DFT results

Calculations on a polar Pca2_1 Hf<sub>0.5</sub>Zr<sub>0.5</sub>O<sub>2</sub>(001) slab between the N faces of two VN(111) electrodes shorted together (8 cation planes thick, ordered alloy, rock-salt VN strained to fit the film, abrupt single-domain model, polarization counted from cubic fluorite) with RPBE on r2SCAN+rVV10 geometries (remark: the same calculation in HSE06 missed its lab check; an electrode reconstructed; sensitive to spin) yield an E<sub>C</sub> − E<sub>F</sub> at the interface that the polarisation points away from of 1.76 eV, an n-type SBH (polarization into the interface) of 2.72 eV, a depth of the valence-band maximum below the electrode Fermi level (P away from the interface) of 2.46 eV and a hole barrier height for polarization directed toward the interface of 1.50 eV.
With harmonic transition-state theory on optB88-vdW//rev-vdW-DF2, we obtain for the elementary step C<sub>6</sub>H<sub>6</sub>* + O* → cyclo-CCHCHCHCHCH* + OH* over Ru(10-11) (remark: the same calculation in rev-vdW-DF2 missed its lab check on barriers) a log10 of the forward reaction rate per site in s⁻¹ at unit coverages and 200 °C of -2.2, a log10 of the forward reaction rate per site in s⁻¹ at unit coverages and 300 °C of 0.5, a log10 of the forward reaction rate per site in s⁻¹ at unit coverages and 400 °C of 2.3 and a common logarithm of the rate constant of the back reaction in s⁻¹ per site, at 300 °C and unit coverages of 4.8.
With r2SCAN on r2SCAN+rVV10 geometries, we obtain for one HF molecule in organosilica glass (SiCOH) with equimolar CH3 and Si (model composition Si<sub>22</sub>C<sub>22</sub>O<sub>33</sub>H<sub>66</sub>) (at one cell's bottleneck, centred 0.51 Å from the nearest atom of the undisturbed glass, closest contact H to O 1.57 Å) (remark: not checked against measurements; the glass is a bond-switching model; a lower path may be missing) a permeation activation energy E<sub>P</sub> (maximum along the most favorable pathway through the glass, measured from the free gas) of -0.05 eV and an energy barrier for diffusion along the easiest path through the glass (highest point minus lowest-energy site) of 0.42 eV.
Calculations on gaseous Ti(O)H2⁻ (doublet, anion of: dihydridooxotitanium) with ωB97X-D3(BJ) yield a Ti partial atomic charge (Hirshfeld) of 0.11 e, an O partial atomic charge (Hirshfeld) of -0.56 e, a Hirshfeld atomic charge of each H of -0.27 e, a Hirshfeld ρ<sub>s</sub>(Ti) of 1.02, a Hirshfeld ρ<sub>s</sub>(O) of -0.03 and an unpaired spin population on each hydrogen from Hirshfeld analysis of 0.00.
Calculations on AlCl3 on α-cristobalite SiO2(101) with 4.9 Si-CH3/nm² (coverage 0.61 per nm², intact) with ωB97M-V//r2SCAN+rVV10 (remark: not checked against measurements) yield a ΔE<sub>ads</sub> relative to ½ Al<sub>2</sub>Cl<sub>6</sub>(g) of -0.22 eV.
Calculations on solid Ga(C8H20N3)H2 (C8H20N3 has SMILES CN(C)CC[N-]CCN(C)C) (molecular crystal, space group Pbcn, 4 formula units per primitive cell) with r2SCAN+rVV10//rev-vdW-DF2 (remark: the same calculation in rev-vdW-DF2 missed its lab check on differences between like compounds) yield a vibrationless sublimation energy Δ<sub>sub</sub>E at 0 K of 90.7 kJ/mol and a subl. enthalpy (298 K, ΔE<sub>static</sub> − 2RT approximation) of 85.7 kJ/mol.
With PBE0-D3(BJ)//ωB97X-D3(BJ), we obtain for gaseous CH2FCH=CH2 (name: 3-fluoropropene) a vertical ionization energy of 10.06 eV and an ionization energy (adiabatic) of 9.71 eV.
With RPBE + transition-state theory with r2SCAN vibrations, we obtain for Al<sub>4</sub>Ca (space group I4/mmm, tetragonal) (0.2 at.% excess Ca) (remark: the same calculation in r2SCAN missed its lab check on diffusion in compounds; a lower path may exist) an activation energy for net-transport (non-tracer) diffusion of Al along the c axis at 300 °C of 0.44 eV, a log10 D_Al (cm²/s) at 100 °C, ∥ c, net transport, not tracer of -9.5, a log10 D_Al (cm²/s) at 300 °C, ∥ c, net transport, not tracer of -7.4 and a log10 D_Al (cm²/s) at 400 °C, ∥ c, net transport, not tracer of -6.8.
With PBE0-D3(BJ)//ωB97X-D3(BJ), we obtain for gaseous CCl2Br2 (name: dibromodichloromethane) (remark: not checked against measurements; the ion is at best metastable) an AIE (cation rearranges) of 9.96 eV.
Calculations on interstitial O in Al6Re (space group Cmcm) with r2SCAN + defect scattering theory (remark: not checked against measurements; only the initial slope, as a whole at.% may add far less) yield a direction-averaged residual resistivity per atomic percent in the dilute limit of 19.2 μΩ cm per at.%, a dρ_0,a/dc (c → 0) of 36.3 μΩ cm per at.%, a Δρ<sub>0</sub>,b/c in the dilute limit of 10.4 μΩ cm per at.% and a residual resistivity increase per at.% of defects along [001], dilute limit of 10.8 μΩ cm per at.%.
Calculations on Ge at an interstitial site in c-Si (charge +1, spin 1/2, about C3v symmetry, nucleus: Si with 4 Si at 2.38 to 2.40 Å and 1 Ge at 2.71 Å, 2.71 Å from the atom with the most spin) with DD-PBE0 on HSE06 geometries (remark: this charge is never the stable one; probably depends on the cell's size; the isotropic part lacks core polarization) yield an isotropic HFCC of ²⁹Si of -123 MHz and an anisotropic ²⁹Si hyperfine constant b (A∥ = a + 2b) of 0.61 MHz.
Calculations on O loss from IrO(MeC(NMe)2)* on Ir(111) giving Ir(MeC(NMe)2)* + O* (Me-amd: N,N'-dimethylacetamidinate) with harmonic transition-state theory on r2SCAN+rVV10//rev-vdW-DF2 (remark: the same calculation in rev-vdW-DF2 missed its lab check on barriers; the barrier may be far too high, as the path may not begin at the reactant's lowest pose) yield a log₁₀ of the forward rate constant k<sub>f</sub> (s⁻¹) at 200 °C of 1.8, a log₁₀ of the forward rate constant k<sub>f</sub> (s⁻¹) at 300 °C of 4.0, a log₁₀ of the forward rate constant k<sub>f</sub> (s⁻¹) at 400 °C of 5.6 and a common logarithm of the rate constant of the back reaction in s⁻¹ per site, at 300 °C and unit coverages of 5.4.
Calculations on the sigma-3 asymmetric tilt grain boundary (55-7)/(-1-13) with tilt axis [1-10] in fcc Au with r2SCAN + Landauer transport (remark: this method missed its lab check; a lower structure may exist; may depend on the cell's size) yield a resistance-area product of 0.243 fΩ m², a mean reflection coefficient for electrons arriving from the (55-7) grain of 16.1 %, a mean reflection coefficient for electrons arriving from the (-1-13) grain of 18.6 % and a Landauer conductance per unit area of 0.7139 ×10¹⁵ S/m².
With G0W0@r2SCAN + r2SCAN relaxation energies, we obtain for a substitutional P impurity at the Ga site in ZB GaAs (remark: spin-orbit coupling matters here, and is left out; not converged with the cell's size; not checked against measurements) a (2+/1+) CTL above the VBM of 0.67 eV and a (1+/0) CTL above the VBM of 0.99 eV.
With r2SCAN+rVV10, we obtain for HfO<sub>2</sub> + 3.12 at.% Ba (cation basis), orthorhombic Pbca, antipolar, with 1.56% of O sites empty to balance the dopant charge (clamped to the polar phase's (111) plane at -2% biaxial strain, in its own lowest orientation, one quasi-random Hf31BaO63 cell) (remark: not checked against measurements) a calculated energy band gap (counting any defect levels) of 4.7 eV.
With HSE06 on r2SCAN+rVV10 geometries, we obtain for a T-phase (P42/nmc) Hf<sub>0.5</sub>Zr<sub>0.5</sub>O<sub>2</sub> (001) film with 6 layers of metal ions and vacuum on both sides (indexed on a 3.6 × 3.6 × 5.2 Å cell, Hf and Zr in alternate planes, with 2 NH3 taken up on each face per 26 Å² cell) (remark: not checked against measurements; it may have no barrier to the lower form; only metastable) a surface formation energy (mean of both faces, relative to the crystal and free NH3 at 0 K) of 0.6 J m⁻², a relative energy (references: bulk monoclinic P21/c and free NH<sub>3</sub>, 0 K) of 294.4 meV per cation and an average adsorption energy E<sub>ads</sub> per NH<sub>3</sub> molecule, referenced to the clean slab (negative if favourable) of -0.528 eV.
Calculations on an O atom (bonded to 3 In and 1 Zn; 2.84 Å from the defect) at an O vacancy (charge +2; the missing O was bonded to 1 In, 1 Ga and 2 Zn; nearest metals Zn at 1.7 Å, Zn at 2.1 Å, Ga at 2.3 Å, In at 2.7 Å and Zn at 3.1 Å) in amorphous In-Ga-Zn oxide (In:Ga:Zn = 1:1:4) with LAK on r2SCAN geometries (remark: such values missed their lab check; a learned potential made the glass) yield a ¹⁷O NMR quadrupolar coupling parameter C_Q of 2.06 MHz.
Calculations on the gas-phase dissociative electron attachment e⁻ + GaMe3(NHMe2) → GaMe2(NHMe2) + CH3⁻ with r2SCAN-D4//ωB97X-D3(BJ) (remark: not checked against measurements) yield a reaction threshold energy from thermochemistry at 0 K of 3.22 eV.
With r2SCAN-D4//PBE0-D3(BJ), we obtain for the gas-phase reaction BiCl2(NiPr2) → BiCl2 + NiPr2 (remark: not checked against measurements) a bond strength as the dissociation enthalpy at T = 298 K of 163.5 kJ/mol.
With r2SCAN with HSE06 band edges, we obtain for C on O's site in MgO (space group Fm-3m) (in the growth that favours it most, with chemical potentials relative to the elements of 0 eV for C and -5.95 eV for O) (remark: an unsure finite-size correction; not checked against measurements) a formation energy (charge +6, Fermi level at VBM) of -3.00 eV, a formation energy (charge +5, Fermi level at VBM) of -3.09 eV, a formation energy (charge +4, Fermi level at VBM) of -3.19 eV and a formation energy (charge +3, Fermi level at VBM) of -0.66 eV.
With rev-vdW-DF2, we obtain for the reaction C2H2* → 2 CH* on Si-terminated NiSi2(111) (remark: not checked against measurements) a ΔE<sub>r</sub> (each adsorbed species calculated separately) of 1.15 eV.
With r2SCAN meta-GGA, we obtain for an In atom (bonded to 6 O at 2.14 to 2.32 Å) in amorphous ternary oxide containing indium and zinc in a mole ratio of 5 to 1 (defect-free, quenched sample 2) (remark: such values missed their lab check, which had only other elements; a learned potential made the glass) a ¹¹⁵In NQCC (C_Q) of -124 MHz and an electric field gradient asymmetry parameter of 0.42.
Calculations on Al in place of one Si atom in the top plane of the Si-terminated C54-TiSi2(111) surface (axes a < b < c) with BEEF-vdW on rescaled rev-vdW-DF2 geometries (remark: the same calculation in rev-vdW-DF2 missed its lab check on pure metals; the clean surface is partly reconstructed) yield a substitution energy of Al for Si relative to bulk Al and bulk Si of 0.30 eV and an energy of the impurity at this site relative to the same kind of site 4.4 Å deep (negative means more stable here) of 0.00 eV.
Calculations on a Zn atom (bonded to 4 O at 1.95 to 2.08 Å) in amorphous ternary oxide containing gallium and zinc in a mole ratio of 2 to 1 (defect-free, quenched sample 1) with r2SCAN with semicore states (remark: such values missed their lab check; a learned potential made the glass) yield a zinc-67 quadrupolar coupling C_Q of -11.0 MHz.